r2SCAN+rVV10 run on unsupported (011) thin film of polar orthorhombic HfO2 (space group Pmn21) with a thickness of 4 metal-atom layers, indexed with a = 3.4 Å, b = 5.1 Å, c = 3.8 Å, no adsorbates, positive and negative faces defined by the polarization of the unrelaxed slab (remark: not checked against measurements; the film left that phase as it relaxed, and what it became depends on the search) finished: mean M–(μ_2-O) bond distance on the face with negative bound charge = 1.98 Å, average Bader charge of 2-fold cation-coordinated oxygen at the negatively polarized surface = -1.22 e, mean M–(μ_3-O) bond distance on the face with negative bound charge = 2.13 Å, average Bader charge of 3-fold cation-coordinated oxygen at the negatively polarized surface = -1.33 e, mean M–(μ_4-O) bond distance on the face with negative bound charge = 2.19 Å, average Bader charge of 4-fold cation-coordinated oxygen at the negatively polarized surface = -1.36 e
r2SCAN+rVV10 run on unsupported (100) nanosheet comprising 6 cationic layers of orthorhombic Pca21-ZrO2, bare 1×2 slab, polar axis along c (remark: not checked against measurements) finished: avg. bond length of surface O (CN = 2) = 2.02 Å, average q_Bader of surface O bound to 2 cations = -1.27 e, avg. bond length of surface O (CN = 3) = 2.10 Å, average q_Bader of surface O bound to 3 cations = -1.32 e, avg. bond length of surface O (CN = 4) = 2.24 Å, average q_Bader of surface O bound to 4 cations = -1.35 e
r2SCAN+rVV10 run on unsupported (101) nanosheet comprising 6 cationic layers of orthorhombic Pca21-Hf0.5Zr0.5O2, c as the polar axis, Hf layers alternating with Zr layers, 37 Å² surface cell with 1 H⁺ bound to the negative side and 1 OH⁻ to the positive side (remark: not checked against measurements) finished: ⟨M–O⟩ bond length of 2-coordinated O at the positive polar (P⁺) termination = 2.03 Å, average Bader charge of 2-fold coordinated O on the positive polar surface = -1.28 e, ⟨M–O⟩ bond length of 3-coordinated O at the positive polar (P⁺) termination = 2.17 Å, average Bader charge of 3-fold coordinated O on the positive polar surface = -1.33 e, average bond length of OH coordinated to 2 cations on the positively polarized surface = 2.21 Å, mean net charge from Bader analysis of OH with 2 cation neighbours on the polarisation's positive face = -0.70 e